Task: estimate the r2SCAN result for HfVSb (I4/mmm).
Answer: cell volume per atom 19 Å³ per atom